D022 Al3Ti(112) under a thin melt-quenched TiN layer, layer of 44 atoms per nm², mean of 2 samples, 110 Å² surface cell / DFT (r2SCAN) (remark: a learned potential made the layer) / average Al-N bonding distance, added atoms to substrate atoms 2.01 Å / average Al-Ti bonding distance, added atoms to substrate atoms 2.83 Å / average Ti-N bonding distance, added atoms to substrate atoms 2.13 Å / average adsorbate–substrate Ti–Ti bond length 3.03 Å
H⁺ release from aqueous [WO(OH)2(H2O)3]⁺ to form dissolved [WO(OH)3(H2O)2] / r2SCAN-D4/SMD//B3LYP-D4 with no outer waters and a literature proton hydration energy (remark: the same calculation in ωB97M-V/SMD missed its lab check; the method's mean absolute error on like measurements is 4.0 log units) / −log Ka at 25 °C -0.8
gas-phase reaction Hf(iBu)Cl3 → HfCl3 + iBu / a collision-limit estimate on ωB97M(2)//PBE0-D3(BJ) (remark: not checked against measurements) / upper bound on log10(k∞/s⁻¹) at 200 °C -15.0 / upper bound on log10(k∞/s⁻¹) at 300 °C -8.9 / upper bound on log10(k∞/s⁻¹) at 400 °C -4.6
uncovered Al(111) surface, etch step NF3(g) → F (on 1 Al) + NF2 (on 2 Al) (NF3 breaking its N-F bond), 1.10 nm² cell / r2SCAN+rVV10 / r(F-N) at the TS, bond broken 1.55 Å / lower bound for the TS imaginary mode (magnitude) 426 cm-1
Rh(111) surface reaction step AlH3(s) + RhCl3(s) → AlH3Cl(s) + RhCl2(s), with (s) denoting an adsorbed surface species / optB88-vdW//rev-vdW-DF2 (remark: the same calculation in rev-vdW-DF2 missed its lab check; the barrier may be far too high, as the path may not begin at the reactant's lowest pose) / activation barrier with respect to the separately adsorbed reactants 0.48 eV
tantalum (space group Im-3m, #229), O diffusing interstitially, at the highest saddle for diffusion in three dimensions, O next to 4 Ta / DFT (r2SCAN) (remark: rough, from a coarse k-mesh) / defect relaxation volume 9.6 Å³
titanium-doped ZrO2 in the polar Pca2_1 phase, Ti on 6.25% of cation sites, (001) film at -1% biaxial strain, one quasi-random Zr30Ti2O64 cell / DFT (LDA) (remark: not checked against measurements) / mean strain-clamped static permittivity, electronic plus ionic 25.4 / out-of-plane static dielectric constant at fixed strain 26.7 / tr(ε∞)/3 5.64 / εa at fixed strain (static, long axis) 21.9 / ε22(0), electronic plus ionic, at fixed strain 27.6 / static relative permittivity εr along the polar c-axis at constant strain 26.7
an adlayer of atomic Br on Si-terminated TaSi2(10-12), 1.53 nm² cell / r2SCAN+rVV10//rev-vdW-DF2 (remark: not checked against measurements; the surface itself rearranges; at best metastable in rev-vdW-DF2; may be far too high, as forms that rebuild the surface were set aside) / mean formation energy per adsorbate at 11.8 per nm², against Br2(g) -1.16 eV
cleavage of the Ti–O bond by the oxygen atom of NH2OH in a Ti(OH)3-OTi(OH)3 cluster representing TiO2 in water, 3 further explicit waters, etchant at 1 mol/L, direct path with no adduct / ωB97M-V/C-PCM//B3LYP-D4 (remark: this method missed its lab check; the change with temperature is unreliable; rough, as its top isn't a saddle; a lower path may exist; the metal has fewer neighbors than in many solids, so may react far more easily than its film; the metal may hold too few waters; ωB97M-V's barriers on metals are below measured ones; forms with a further bridge, which can be much lower, were left out) / log10 of the per-bond transition state theory rate in s⁻¹ at 80 °C in 1 M etchant 4.4
amorphous indium gallium zinc oxide with an atomic ratio of In:Ga:Zn = 5:1:6, O atom (of a hydroxyl; neighbours Ga at 2.05 Å (which has 5 O), Zn at 2.12 Å (5 O), In at 2.22 Å (5 O); H at 0.984 Å; 0.98 Å from the defect) at interstitial H (charge +1; as a hydroxyl; nearest metals Zn at 2.6 Å, Ga at 2.7 Å, Zn at 2.8 Å, Zn at 2.8 Å and In at 2.9 Å) / DFT (r2SCAN) (remark: such values missed their lab check; a learned potential made the glass) / oxygen-17 quadrupolar coupling C_Q -5.91 MHz / electric field gradient asymmetry parameter 0.61
the reaction BN(C(CH3)(NCH3))(CH3)* → Me-amd* + B* on Ru(10-11), Me-amd: N,N'-dimethylacetamidinate / rev-vdW-DF2 / length of the breaking B-N bond in the transition state 2.10 Å / modulus of the imaginary harmonic frequency of the transition structure on a rigid slab 269 cm-1 / total net Bader charge of the adsorbed species in the TS geometry -0.32 e / ZPE(TS) − ZPE(reactant state) -0.06 eV
amorphous indium-gallium oxide (3:1 In:Ga), O atom (neighbours Ga at 1.86 Å (which has 5 O), In at 2.07 Å (5 O), In at 2.17 Å (6 O)), defect-free, quenched sample 4, 1 eV broadening, energy scale calibrated to ZnO's measured peak / LAK with a full core hole on r2SCAN geometries (remark: such values missed their lab check; a learned potential made the glass) / onset energy of the oxygen K-edge NEXAFS spectrum at the 0.25 Mb level 531.61 eV / center of gravity of the O K-edge absorption from 528 to 548 eV 538.71 eV / O K-edge XANES peak energy (peak 1 of 4) 533.9 eV / O K-edge XAS peak position (peak 2 of 4) 535.2 eV / energy of the 3rd of 4 absorption maxima at the oxygen K edge 538.3 eV / energy of the 4th of 4 peaks in the oxygen K-edge X-ray absorption spectrum 541.7 eV
gas-phase dissociative ionization e⁻ + HfCp2Cl → HfCpCl + Cp⁺ + 2 e⁻ / r2SCAN-D4//ωB97X-D3(BJ) (remark: not checked against measurements; a ground state's spin is unsure) / minimum energy thermochemically required for the reaction at 0 K 12.69 eV
InGaZnO4 with an amorphous structure, Zn atom (bonded to 4 O at 1.94 to 2.00 Å), defect-free, quenched sample 8 / DFT (r2SCAN) (remark: such values missed their lab check; a learned potential made the glass) / ⁶⁷Zn quadrupole coupling constant (C_Q) 16.9 MHz / electric field gradient asymmetry parameter 0.85
BC(a) → B(a) + C(a) step on the Al3Ti(110) slab terminated by Al / harmonic transition-state theory on rev-vdW-DF2 (remark: this method missed its lab check on barriers; the saddle has no imaginary mode on a rigid slab; the surface itself rearranges) / log₁₀ of the forward rate constant kf (s⁻¹) at 200 °C -7.7 / log₁₀ of the forward rate constant kf (s⁻¹) at 300 °C -4.1 / log₁₀ of the forward rate constant kf (s⁻¹) at 400 °C -1.5
the aqueous cleavage of the Mo-O bond of MoO2(OH)-OMoO2OH (a cluster model of MoO3) by two HF, 3 further explicit waters, etchant at 1 mol/L, its parts already together, a path on which the metal first binds the new group / LC-ωPBE-D3(BJ)/SMD//B3LYP-D4 (remark: this method missed its lab check; the change with temperature is unreliable; the metal has fewer neighbors than in many solids, so may react far more easily than its film; the metal may hold too few waters; ωB97M-V's barriers on metals are below measured ones; forms with a further bridge, which can be much lower, were left out) / common logarithm of the transition-state theory (TST) rate per bond per second with 1 molar pre-associated etchant at 80 °C 5.6
gas-phase silylation Ru(EtCp)(dmpd) + SiH4 → Ru(EtCp)(SiH3) + Hdmpd, Hdmpd: 2,4-dimethyl-1,3-pentadiene, dmpd: 2,4-dimethylpentadienyl / PBE0-D3(BJ)//ωB97X-D3(BJ) (remark: not checked against measurements) / reaction enthalpy ΔHr (298 K) 210.0 kJ mol⁻¹
second intermediate (IM2) in Si-N bond cleavage by H3PO4(aq) in silicon nitride modeled as the cluster Si(NH2)2F-NH2, 3 further explicit waters, etchant at 1 mol/L, associative path; at this point: adduct / ωB97M-V/SMD//B3LYP-D4 / Si(central)–N(leaving) Wiberg index 0.48 / net atomic charge of the silicon centre from intrinsic atomic orbitals 1.86 e / IAO charge q(N) of the leaving atom -0.77 e / Si-O Wiberg bond order (new bond) 0.67
OH-covered Cu2O(100) (5.6 bridging OH per nm²), a model for native Cu oxide, WF6 adsorbed, 1.43 nm² cell / r2SCAN+rVV10 / adsorption-induced dipole moment per cell, positive if its positive end points away from the surface -0.57 e Å / ZPE correction to the adsorption energy 0.05 eV / entropy change upon adsorption within the harmonic approximation, T = 250 °C, p = 1 bar -173 J/(mol K)
HZO (space group Pc, #7), Vac_Zr center, polar orthorhombic phase, Hf and Zr in alternate (001) planes, charge -3, spin 1/2, about C1 symmetry, nucleus: Zr with 7 O at 2.01 to 2.28 Å, 2.13 Å from the atom with the most spin / hybrid DFT (HSE06) (remark: this charge is never the stable one; the isotropic part lacks core polarization) / ⁹¹Zr anisotropic hyperfine coupling constant b (A∥ = a + 2b) -1.23 MHz
near-interfacial (V_O + N) defect in the a-Al2O3/bixbyite In2O3(001) heterostructure, 5.2 Å into the amorphous Al2O3 from interface 1 / hybrid DFT (HSE06) (remark: one site in one model; this method missed its lab check) / isotropic part of the 14N hyperfine tensor at the atom with the largest spin, charge state 0 22.6 MHz
F-decorated O vacancy near the interface of amorphous SiO2 on amorphous InGaZnO4, 2.2 Å into the amorphous InGaZnO4 from interface 1 / HISS (remark: one site in one model; shallow levels aren't counted) / charge state stable throughout the band gap of amorphous InGaZnO4 1 e
B4C (space group Cm), interstitial Al / r2SCAN with HSE06 band edges (remark: a lower state may be missing; the host's gap may be too narrow) / (+/-) thermodynamic transition level above the valence band edge 2.64 eV / (+/-) thermodynamic transition level below the conduction band edge 1.16 eV / (-/2-) thermodynamic transition level above the valence band edge 3.31 eV / (-/2-) thermodynamic transition level below the conduction band edge 0.48 eV
HCHO(a) → CH2(a) + O(a) on the Mo(110) facet / rev-vdW-DF2 (remark: this method missed its lab check) / intrinsic activation energy of the surface step, from the adsorbed reactant 0.41 eV / TS energy vs. gas-phase reactant -1.98 eV
IrHF5 adsorbed on the Al/Ir termination of IrAl(110) / rev-vdW-DF2 (remark: some starts fell apart, so it may be short-lived) / net charge of the adsorbed species by Bader analysis -2.43 e / work function change upon adsorption at one adsorbate per 1.02 nm² 1.42 eV / harmonic ν_max of the adsorbate 1977 cm-1
amorphous SiO2 with 4.1 OH per 100 Å² of surface, reaction O-H* + Hf(MeCp)2Me(OMe) → O-Hf(MeCp)2Me* + MeOH (Hf(MeCp)2Me(OMe) = methoxo(methyl)bis(methylcyclopentadienyl)hafnium) at a full inhibitor layer of (dimethylamino)trimethylsilane (bound by SiMe3(NMe2) + H* → SiC3H9* + C2H7N; 2.8 per nm²), less one molecule per cell,, 1.45 nm² cell / optB88-vdW//r2SCAN+rVV10 (remark: not checked against measurements; one patch of a glass that a learned potential made; the separated products may be too high; the slab has a lower form) / net reaction energy with reactants and products at infinite separation 0.07 eV
bixbyite In2O3 (space group Ia-3), Ni on In's site, charge 0, spin 1/2, on the In site with 6 O at a mean 2.18 Å, about Ci symmetry, nucleus: O with 1 Ni at 1.96 Å and 3 In at 2.19 to 2.25 Å, 1.96 Å from the atom with the most spin, mean of 2 alike / DD-PBE0 on HSE06 geometries / ¹⁷O isotropic hyperfine coupling constant -9.20 MHz / ¹⁷O dipolar hyperfine coupling T (A∥ = a_iso + 2T) 4.38 MHz / e²qQ/h for ¹⁷O -4.61 MHz / net spin within the atom's Voronoi cell -0.036 electrons
gaseous Si(NH2)3(NHSiCl2(CH2CH2CH3)) / ωB97X-D3(BJ) / dipole moment μ 3.24 D
trinickel silicide (space group Pm-3m, #221), off-center C on the Si site / DFT (r2SCAN) / defect relaxation volume (216-site supercell) 1.0 Å³ / minimum interatomic distance between the defect atom and Ni 1.84 Å / displacement of the C defect atom from its site center 1.09 Å / Q_Bader(C), defect atom -0.71 e
tricarbonyl(2,3-dimethylbutadiene)ruthenium adsorbed on W(110), with half a layer of O in threefold hollows (2×1), coverage 0.88 per nm², reacted: split into RuC8H10O2 (on W) and CO (on W), 1 Ru-C bond opened / rev-vdW-DF2 (remark: not checked against measurements; other products may be lower) / reactive adsorption energy relative to the gas-phase molecule (negative = exothermic) -1.61 eV
amorphous indium gallium zinc oxide with an atomic ratio of In:Ga:Zn = 3:1:1, O atom (bonded to 2 In, 1 Ga and 1 Zn at 1.80 to 2.22 Å), defect-free, quenched sample 2 / HSE06 on r2SCAN geometries (remark: such values missed their lab check; a learned potential made the glass) / oxygen-17 quadrupolar coupling C_Q -2.40 MHz
gaseous WOF2, name: difluorooxotungsten / ωB97M-V//ωB97X-D3(BJ) / cation relaxation energy (E_relaxed − E_neutral geometry) -0.13 eV / anion relaxation energy (E_relaxed − E_neutral geometry) -0.31 eV